Computed values

BaCa2SeO6 (R-3, rhombohedral); HLE16; mean electronic relative permittivity: 3.322; long-wavelength refractive index (mean over directions): 1.823; birefringence (extraordinary less ordinary index): 0.003
NaLiPbGeS4 (I-4, tetragonal); PBEsol; mean electronic relative permittivity: 7.518; long-wavelength refractive index (mean over directions): 2.742; birefringence (extraordinary less ordinary index): 0.190
PbCd3S4 (I-42m, tetragonal); r2SCAN; mean electronic relative permittivity: 5.741; long-wavelength refractive index (mean over directions): 2.396
AgBS2 (C2/c, monoclinic); PBEsol; mean electronic relative permittivity: 6.208; long-wavelength refractive index (mean over directions): 2.492
RbCu3TeSe (P3m1, trigonal); PBEsol (remark: doubtful); mean electronic relative permittivity: 6.511; long-wavelength refractive index (mean over directions): 2.552
Ca2SnGeSe4 (P2/m, monoclinic), -0.75% biaxial strain parallel to (001); PBEsol (remark: doubtful); mean electronic relative permittivity: 10.48; long-wavelength refractive index (mean over directions): 3.238
Zr3GeO8 (I-42m, tetragonal), -2% biaxial strain parallel to (110); r²SCAN+D3(BJ)-ATM; mean electronic relative permittivity: 4.789; long-wavelength refractive index (mean over directions): 2.188
CaMg3H4As4 (P2, monoclinic); PBEsol (remark: doubtful); mean electronic relative permittivity: 8.201; long-wavelength refractive index (mean over directions): 2.864
Y2Se3 (C2/m, monoclinic); r²SCAN+D3(BJ); mean electronic relative permittivity: 6.276; long-wavelength refractive index (mean over directions): 2.505
In4SnO8 (C2/m, monoclinic), under uniaxial strain of -1.6% in the [001] direction; PBEsol (remark: doubtful); mean electronic relative permittivity: 4.600; long-wavelength refractive index (mean over directions): 2.145
Mg3NBi (Pm-3m); PBEsol (remark: doubtful); mean electronic relative permittivity: 14.98; mean lattice thermal conductivity at 300 K: 6.344 W/(m K); mean lattice thermal conductivity at 300 K with a single isotope of each element: 6.469 W/(m K); long-wavelength refractive index (mean over directions): 3.870
BeHgZn2S4 (R3m, rhombohedral), under uniaxial strain of -1.5% in the [1-100] direction; PBEsol (remark: doubtful); mean electronic relative permittivity: 6.841; long-wavelength refractive index (mean over directions): 2.616
BaSrGa4O8 (P-31m, trigonal); EV93; mean electronic relative permittivity: 3.290; long-wavelength refractive index (mean over directions): 1.814; birefringence (extraordinary less ordinary index): -0.067
Na2SrSbF (P4/mmm); AK13; mean electronic relative permittivity: 5.479; long-wavelength refractive index (mean over directions): 2.341
ScSbTi4O11 (Cm, monoclinic); PBEsol; mean electronic relative permittivity: 6.363; long-wavelength refractive index (mean over directions): 2.523
B6P5N (P-62m, hexagonal); r2SCAN (remark: doubtful); mean electronic relative permittivity: 11.15; long-wavelength refractive index (mean over directions): 3.340
In2ScAsS3 (Cm, monoclinic); r2SCAN; mean electronic relative permittivity: 5.966; long-wavelength refractive index (mean over directions): 2.442
FrAgCu2Se2 (C2/m, monoclinic); r²SCAN+D3(BJ)-ATM; mean electronic relative permittivity: 4.948; long-wavelength refractive index (mean over directions): 2.224
spinel Hf3N4; r²SCAN+D3(BJ); mean electronic relative permittivity: 8.017; long-wavelength refractive index (mean over directions): 2.831; birefringence (extraordinary less ordinary index): 0.000
MgCd2C3N6 (C2/m, monoclinic); PBEsol; mean electronic relative permittivity: 4.231; mean lattice thermal conductivity at 300 K: 5.619 W/(m K); mean lattice thermal conductivity at 300 K with a single isotope of each element: 5.654 W/(m K); long-wavelength refractive index (mean over directions): 2.057
La3BiO6 (R-3); r²SCAN+D3(BJ)-ATM; mean electronic relative permittivity: 4.501; long-wavelength refractive index (mean over directions): 2.122; birefringence (extraordinary less ordinary index): -0.048
Sr2Ga2Al2Te5S3 (P1, triclinic); PBEsol; mean electronic relative permittivity: 7.264; long-wavelength refractive index (mean over directions): 2.695
CaBiS2Br (C2/m, monoclinic); PBEsol; mean electronic relative permittivity: 6.517; long-wavelength refractive index (mean over directions): 2.553
Sr2LiO2Br (R-3m); AM05; mean electronic relative permittivity: 3.268; long-wavelength refractive index (mean over directions): 1.808; birefringence (extraordinary less ordinary index): -0.115
SrHN (Cmcm, orthorhombic); r2SCAN; mean electronic relative permittivity: 3.989; long-wavelength refractive index (mean over directions): 1.997
RbKPdBr4 (Pmmm); PBEsol (remark: doubtful); mean electronic relative permittivity: 3.124; long-wavelength refractive index (mean over directions): 1.767
Pb3GeO6 (R-3, rhombohedral); PBEsol (remark: doubtful); mean electronic relative permittivity: 9.133; long-wavelength refractive index (mean over directions): 3.022
BaPb3O4 (I4mm, tetragonal); LDA; mean electronic relative permittivity: 5.899; long-wavelength refractive index (mean over directions): 2.429; birefringence (extraordinary less ordinary index): -0.173
Na2Be2SbAs (P-3m1, trigonal), 2/2 superlattice; PBEsol (remark: doubtful); mean electronic relative permittivity: 9.408; long-wavelength refractive index (mean over directions): 3.067
CaZnMo2O8 (I-4, tetragonal); LDA; mean electronic relative permittivity: 4.826; long-wavelength refractive index (mean over directions): 2.197; birefringence (extraordinary less ordinary index): -0.023
CdIn2SiO6 (R3, rhombohedral), +1.5% biaxial strain parallel to (0001); EV93; mean electronic relative permittivity: 4.387; long-wavelength refractive index (mean over directions): 2.095; birefringence (extraordinary less ordinary index): -0.073
Mg3Nb2O8 (R-3m, rhombohedral); r²SCAN+D3(BJ); mean electronic relative permittivity: 3.383; long-wavelength refractive index (mean over directions): 1.839; birefringence (extraordinary less ordinary index): 0.033